Computed values

Co-decorated Σ11 (332)[11̄0] STGB of FCC Cu (substitutional at Cu site, 3.34 solute atoms/nm²) was studied in r2SCAN + Landauer transport (remark: this method missed its lab check on pure metals' clean boundaries; the solute hardly binds there; the solute's site lies off the boundary plane; what a magnetic solute adds depends strongly on the functional; may not be converged), where its spin-up specific resistance equals 0.381 fΩ m² and its spin-down specific resistance equals 0.773 fΩ m².
Within r2SCAN + Landauer transport, the Σ33 (714)[11-2] symmetric tilt grain boundary in CsCl-type RuAl (remark: this method missed its lab check on pure metals' clean boundaries) is found to have a spin-up specific resistance of 2.52 fΩ m² and a spin-down specific resistance of 2.22 fΩ m².
Co on the Ni site at the Σ3 (112)[11̄0] symmetric tilt grain boundary of CsCl-type NiAl (number of solute atoms per unit GB area = 4.98 nm⁻²) was studied in r2SCAN + Landauer transport (remark: this method missed its lab check on pure metals' clean boundaries; the solute hardly binds there; the solute's site lies off the boundary plane; what a magnetic solute adds depends strongly on the functional; the functionals differ on the solute's moment; may not be converged), where its spin-up specific resistance equals 0.591 fΩ m² and its spin-down specific resistance equals 2.13 fΩ m².
Within r2SCAN + Landauer transport, the Mn impurity in the coherent twin boundary (Σ3 [11̄0](111) symmetric tilt) of FCC Rh (substitutional at Rh site, 5.33 solute atoms/nm²) (remark: this method missed its lab check on pure metals' clean boundaries; what a magnetic solute adds depends strongly on the functional; may not be converged) is found to have a spin-up specific resistance of 0.562 fΩ m² and a spin-down specific resistance of 0.772 fΩ m².
Co at a (101̄3)[12̄10] STGB in hcp Ru (substitutional at Ru site, 4.5 solute atoms/nm²) was studied in LDA + Landauer transport (remark: the same calculation in r2SCAN missed its lab check on pure metals' clean boundaries; the functionals differ widely on the added resistance; what a magnetic solute adds depends strongly on the functional; the functionals differ on the solute's moment; may not be converged; its magnetic state is unsure), where its spin-up specific resistance equals 0.739 fΩ m² and its spin-down specific resistance equals 0.655 fΩ m².